DFT results

orthorhombic RhPt2ZnO6 [Cmmm] | r2SCAN (remark: doubtful: the k-mesh, or the interpolation on it, may be too coarse) | max. atomic spin moment m_s: 0.315 Bohr magnetons
tetragonal CuAl2Se4 [I-42m], (101) facet, 4.8 Å thick | LDA | DOS within ~0.2 eV of E_F: 0.993 states/eV per atom
hexagonal Sc8Te [P-62m], (10-10) facet, 21.7 Å thick | r2SCAN+SOC | DOS within ~0.2 eV of E_F: 1.144 states/eV per atom
PtNiZn3 [C2/c], (001) surface, 8.6 Å film | LDA | DOS within ~0.2 eV of E_F: 0.399 states/eV per atom
orthorhombic Sr2CaO3 [Fddd] | HSE06 | theoretical widest DOS gap near the Fermi level E_F: 4.881 eV | theoretical energy of the lowest unoccupied state relative to the highest occupied state: 4.881 eV
MgZnIn4Si2N8 [Amm2] | r2SCAN | hole conductivity effective mass (directional harmonic mean): 1.040 m₀ | formation energy referenced to the I-42m phases of MgIn2SiN4 and ZnIn2SiN4: 0.351 meV/atom
rhombohedral ordered GeS0.4Se0.4Te0.2 [R3m] | r2SCAN | ΔE_f: -0.1 eV/atom
orthorhombic ordered Sr0.75Ca0.25FeO3 [Amm2], Sr-site K (site 3 of 3), 1 of 6 replaced | OFR2 (remark: doubtful) | total magnetization of the cell: 25.84 Bohr magnetons